Simulation summary

compound, theory, remark, Ea for hopping along the fast-diffusion direction [eV]
a single Pt adatom on Pt(111) with a quarter monolayer of N, DFT-PBEsol, not checked against measurements; the added element's arrangement is assumed, 0.475